First-principles data

NbNiB4 [#65] by WC -> computed electronic band gap 0.00 eV
TiTaCu [#129], at 3 GPa by HISS -> lowest zone-centre optic mode frequency (negative when imaginary) 97.65 cm^-1